DFT results

Formula  Space group  System  Theory  Remark  Result
ordered Hf₀.₂Zr₀.₁Ti₀.₇Zn  I4mm  -  DFT-PBEsol  -  compression modulus 126 GPa
ordered Sr₀.₅Ca₀.₅Ge₂O₅  P1  -  DFT (r2SCAN)  doubtful  enthalpy of formation -2.30 eV atom⁻¹
Ca₃Mg₄  P6₃/m  -  MACE-MPA-0 (machine-learned potential)  -  mean atomic volume 29.9 Å^3/atom
SrGaN(1 0 0) slab  P4/nmm  9.4 Å film  mBEEF  doubtful: it includes the strain energy of another functional's geometry  E_surf 0.94 J/m2
RbCdSbBr₆  P312  -  DFT (LDA)  doubtful: it includes the strain energy of another functional's geometry  enthalpy of formation -1.20 eV atom⁻¹
Ti4MoIr5  P4/mmm  (110) surface, 8.1 Å film  DFT (r2SCAN)  -  DOS near E_F (about ±0.2 eV) 0.765 states/eV per atom
Hf2TaIr  P4/mmm  -  r2SCAN+SOC  -  DOS near E_F (about ±0.4 eV) 0.789 states/eV per atom
LaYPd₂  P4/mmm  Hᵢ⁰, 32-atom cell  HSE12s  -  DOS near E_F (about ±0.4 eV) 0.639 states/eV per atom